- Si3Ge (P-4m2) doped with antimony to 3.8×10²⁰ cm⁻³ (3.12% of the germanium sites), ordered alloy phase, periodic dopants in the neutral charge state, undoped r2SCAN lattice vectors, spin-orbit effects omitted: LAK on r²SCAN geometries (remark: the same calculation in HSE06 missed its lab check) computed change in the band gap (undoped host with as many electrons in jellium) 0.003 eV
- δ-ZnCl2(100) surface, reaction Zn* + 2 Cl* + PMe3(g) → Zn vacancy + ZnCl2(PMe3)(g) at a top Zn atom (originally bonded to 4 Cl), 1.82 nm² surface cell: r²SCAN+rVV10 (remark: not checked against measurements) overall reaction energy per atom removed 1.41 eV
- InGaZnO4 quenched into the amorphous state at 3 K ps⁻¹, O atom (bonded to 1 In, 2 Ga and 1 Zn; 3.43 Å from the defect) at an O vacancy holding one H (charge -1; as H on metal; the missing O was bonded to 1 In, 1 Ga and 2 Zn; nearest metals Zn at 1.6 Å, Zn at 1.9 Å, Ga at 2.2 Å, In at 2.6 Å and Ga at 3.0 Å): LAK on r²SCAN geometries (remark: such values missed their lab check; a learned potential made the glass; metals trap two of the electrons, and in HSE06 such forms are almost never as stable as charge +1; the sign means little, as η is near 1) quadrupole coupling C_Q of ¹⁷O -2.45 MHz
- hydroxylated monoclinic ZrO2(-111) facet bearing 4.5 bridging OH groups per square nanometer, reaction O-H* + HfCp2Cl2 → O-Hf(C5H5)Cl2* + CpH (HfCp2Cl2 = dichlorobis(cyclopentadienyl)hafnium), lateral cell area 1.33 nm², under 10 Pa of gas: transition-state theory on r²SCAN+rVV10 (remark: this method missed its lab check on sticking probabilities; a higher saddle may lie on the way; a lower path may exist; other bonds change too; with estimated vibrations) log10 of the reverse rate constant in s⁻¹ (250 °C) 9.0, log10 of the reaction probability per collision (250 °C) -2.0